First-principles data

Compound, Space group, System, Theory, Vacuum work function [eV]
Pd8InGa2, Immm, "(001) surface, 6.1 Å film", HSEsol, 5.0